O-enriched TiN(001)/monoclinic HfO2(010)/TiN(001) heterostructure (O excess of 7.5 nm⁻²), Hf atom (bonded to 6 O at 2.02 to 2.19 Å; 2.0 Å from the defect's centre; 3.4 Å into the monoclinic HfO2(010) from the electrode's outer plane) at an O vacancy (4.1 Å into the monoclinic HfO2(010) from the electrode's outer plane) in a stack
functional: PBEsol ΔSCF on r²SCAN geometries
remark: atoms' shifts narrowly missed their lab check; one small model of the interface; includes a wider rearrangement of the stack; atoms move off their sites; the defect has rebonded away from its first site; a lower structure may be missing; the frozen core made Hf's shifts 21% too large in test molecules
ΔE_B(Hf 4f) relative to the same atom in the defect-free system: 0.31 eV
initial-state part of the defect-induced Hf 4f BE shift (same atom, with vs. without the defect): 0.35 eV
contribution of final-state screening to the hafnium 4f XPS shift compared with the same atom without the defect: -0.04 eV

HfO2 (monoclinic, (001) orientation) on SiO2 (amorphous), Hf atom (bonded to 5 O at 1.94 to 2.35 Å; 1.9 Å from the defect's centre; 1.3 Å into the monoclinic HfO2 from the interface) at an O vacancy (charge -1; spin moment 1 μB; 2.5 Å into the monoclinic HfO2 from the interface) in a stack
functional: HSE06 ΔSCF
remark: atoms' shifts narrowly missed their lab check; one small model of the interface; the mean of any spin-split line; the frozen core made Hf's shifts 21% too large in test molecules
Hf 4f XPS chemical shift from the mean line inside the monoclinic HfO2 layer of the defect-free stack: -2.02 eV

o-Hf0.5Zr0.5O2(100) on a-SiO2, Hf atom (bonded to 5 O at 1.99 to 2.46 Å and 2 F at 2.16 to 2.26 Å; bonded to the added F; 0.7 Å into the orthorhombic Hf0.5Zr0.5O2 from the interface) at an O vacancy with added 2 F (charge 0; 0.7 Å into the orthorhombic Hf0.5Zr0.5O2 from the interface) in a stack
functional: PBEsol ΔSCF on HSE06 geometries
remark: atoms' shifts narrowly missed their lab check; one small model of the interface; the alloy is an ordered stand-in; the frozen core made Hf's shifts 21% too large in test molecules
ΔE_B(Hf 4f) relative to the same atom in the defect-free system: 0.64 eV
initial-state part of the defect-induced Hf 4f BE shift (same atom, with vs. without the defect): 0.61 eV
contribution of final-state screening to the hafnium 4f XPS shift compared with the same atom without the defect: 0.03 eV

monoclinic HfO2 (P21/c), vacancy of Hf next to interstitial Li, charge -1, atom: Hf with 6 O at 2.04 to 2.21 Å, 3.7 Å from the defect
functional: HSE06 ΔSCF on r²SCAN geometries
remark: such values missed their lab check, which had only other elements; the frozen core may make Hf's shifts 10 to 20% too large
Hf 4f core-level shift (CLS) referenced to the ideal bulk crystal: -0.07 eV